First-principles data

[r2SCAN+rVV10] monoclinic TlPaBr₆ (#12): effective density of valence states at 300 K = 1.8e+20 per cm³, distance to the next valence band = 0.06 eV